Computed values

Q: What does ωB97M-V//r2SCAN+rVV10 with a CCSD(T) cluster correction give for the etch step (*O)2Si(OH)2 + HF(g) + H2O(g) → (*O)SiF(OH)2 + *OH + H2O(g) (HF breaking the Si-O back bond, with H2O as the proton's relay) on amorphous SiO2 with 4.1 OH per nm² (at a site where one Si atom starts bonded to O at 1.60, O at 1.63, O at 1.64, O at 1.64 Å, 1.45 nm² cell) (remark: not checked against measurements; one patch of a glass that a learned potential made; one site of one small amorphous model; the surface is metastable, as it has a lower form)?
A: The total co-adsorption energy of the two molecules in the initial state, negative for binding is -1.23 eV, the E_rxn, isolated reactants to isolated products is -0.49 eV and the reaction energy before product desorption, relative to the separated reactants is -1.09 eV.

Task: estimate the r2SCAN+rVV10 result for the reaction N-GaMe2* + NH3 + NH3 → N-GaMe(NH2)* + CH4 + NH3 (co-reactant's ligand exchange; following N-H* + GaMe3 → N-GaMe2* + CH4; the grafted Ga is bonded to one N and one NH2 of the surface) on β-Si3N4(0001) with 6.0 NH2 and 6.0 NH per nm² (1.50 nm² cell) (remark: not checked against measurements).
Answer: energy of co-adsorbing both molecules before reaction, negative if bound -0.86 eV, overall reaction energy at the most favourable site found (isolated reactants → isolated products) -0.89 eV and ΔE (separated reactants → adsorbed products, before desorption) -0.90 eV